Calculated properties

magnesium cadmium mercury telluride (Mg3Cd2HgTe6) in P3m1, no. 156
functional: r2SCAN+SOC
cell volume per atom: 34.5 Å³/atom

Hf4RhCd intermetallic in P4/mmm, no. 123
functional: PBEsol
cell volume per atom: 19.7 Å³/atom

SbInSe2 in Cm
functional: PBEsol
remark: doubtful: it relaxed to a cell whose proportions differ from the given one's by over 8%
cell volume per atom: 27.0 Å³/atom

KRbTlI3 in C2/c
functional: PET-MAD-S 1.6 (machine-learned potential)
cell volume per atom: 46.2 Å³/atom

magnesium cobalt germanide (MgCoGe) in P4/nmm, no. 129
functional: r2SCAN+rVV10
cell volume per atom: 15.0 Å³/atom

lutetium tantalum selenide (LuTaSe4) in C2/c, no. 15
functional: r2SCAN
cell volume per atom: 24.2 Å³/atom

hexagonal caesium magnesium chloride in P6_3/mmc, no. 194
functional: r2SCAN
cell volume per atom: 28.4 Å³/atom

zirconium tungsten nitride (ZrWN) in Imma, no. 74
functional: PET-MAD-S 1.6 (machine-learned potential)
cell volume per atom: 13.5 Å³/atom